r2SCAN predicts that fcc Cu Σ5(210)[001] STGB (Ru on a host site at the boundary) (one Ru atom per 0.14 nm² of GB area, tension normal to the GB at 0 K, lateral lattice parameters fixed, 30-site bicrystal, minimum width 3.6 Å, GB spacing 12 Å) (remark: not checked against measurements) has an ideal tensile strength change vs. pristine GB of 16.2 %.